Computed values

With revPBE, we obtain for NbSnTe4 (space group P3m1) (-0.75% biaxial strain in the (0001) plane) a DOS near E_F (about ±0.2 eV) of 0.832 states/eV per atom. With LAK, we obtain for gold dioxide (AuO₂) (space group #69) (-3% biaxial strain in the (001) plane) a DOS near E_F (about ±0.2 eV) of 0.761 states/eV per atom and an average Fermi velocity of 2.485 10⁵ m/s. Calculations on Mo2Co (space group Fm-3m) with DFT-PBE (remark: not the ground state) yield a DOS near E_F (about ±0.2 eV) of 1.390 states/eV per atom, an average Fermi velocity of 3.157 10⁵ m/s and a DOS spin polarization near E_F of 5.05 %. Calculations on a sheet of NbWS2Se2 (+1.5% biaxial strain in its plane) with r²SCAN+SOC yield a DOS near E_F (about ±0.2 eV) of 0.456 states/eV per atom. Calculations on infinite-layer CaCuO₂ (+2.4% biaxial strain in the (001) plane) with DFT-PBE yield a DOS near E_F (about ±0.2 eV) of 0.220 states/eV per atom, an average Fermi velocity of 5.653 10⁵ m/s, an energy relative to the unstrained structure of 17.67 meV/atom and a direction-averaged in-plane stress σ_ip (positive for tension) of 9.153 GPa. With DFT (LDA), we obtain for Hg₂AuBi (space group #216) (at 6 GPa) a DOS near E_F (about ±0.2 eV) of 0.464 states/eV per atom and an average Fermi velocity of 8.243 10⁵ m/s. Calculations on HfW₂Ge₃Si₃ (space group #107) with DFT-PBEsol yield a DOS near E_F (about ±0.2 eV) of 0.239 states/eV per atom. Calculations on HfNb2TiC4 (space group C2/m) (-1.2% biaxial strain in the (001) plane) with DFT-PBE yield a DOS near E_F (about ±0.2 eV) of 0.310 states/eV per atom, an energy relative to the unstrained structure of 6.356 meV/atom and a direction-averaged in-plane stress σ_ip (positive for tension) of -7.698 GPa. Calculations on ScNiO3 (space group P4mm) (at 3 GPa) with PBE+D2 yield a DOS near E_F (about ±0.2 eV) of 0.280 states/eV per atom. Calculations on MnFeAlSb (space group P21) with DFT-PBE yield a DOS near E_F (about ±0.2 eV) of 0.777 states/eV per atom, a DOS spin polarization near E_F of -55.44 % and a largest on-site spin moment of 2.383 μ_B. With rev-vdW-DF2, we obtain for In₄S₃Te₃ (space group #12) a DOS near E_F (about ±0.2 eV) of 0.152 states/eV per atom. Calculations on HfZrNbS₆ (space group #156) with r²SCAN+rVV10 yield a DOS near E_F (about ±0.2 eV) of 0.283 states/eV per atom. Calculations on GeSiP₂Cl₂ (space group #25) with optB86b-vdW yield a DOS near E_F (about ±0.2 eV) of 0.340 states/eV per atom. Calculations on In₂Sb₂SeTe₅ (space group #8) (on the lattice of Bi2Sb2SeTe5) with PBE+D3(BJ) yield a DOS near E_F (about ±0.2 eV) of 0.281 states/eV per atom. With LAK, we obtain for HfMoN₂ (space group #187) a DOS near E_F (about ±0.2 eV) of 0.214 states/eV per atom and an average Fermi velocity of 2.032 10⁵ m/s. Calculations on manganese sulfide (MnS) (space group #194) (-3.6% uniaxial strain along [0001], other dimensions held) with DFT-PBE (remark: doubtful) yield a DOS near E_F (about ±0.2 eV) of 0.118 states/eV per atom.